Computed values

compound	case	method	remark	isotropic ¹¹⁵In HFCC [MHz]	A$_{min}$(¹¹⁵In) (hyperfine principal value of smallest magnitude) [MHz]	intermediate-magnitude principal value of the ¹¹⁵In hyperfine tensor [MHz]	strongest principal hyperfine coupling to the indium-115 nucleus [MHz]
amorphous form of InGaZnO$_{4}$	In atom (neighbours O at 2.08, 2.11, 2.12, 2.19 and 2.27 Å; nearest metal Ga at 2.93 Å; 5.14 Å from the defect) at an O vacancy (charge +1; the missing O was bonded to 1 In, 2 Ga and 1 Zn; nearest metals Ga at 2.0 Å, In at 2.4 Å, Ga at 2.5 Å, Ga at 2.8 Å and Zn at 2.9 Å)	LAK on r2SCAN geometries	not checked against measurements; a learned potential made the glass; it may ionize in a larger cell; the isotropic part lacks core polarization; this form is never the stable one in HSE06	114	110	110	123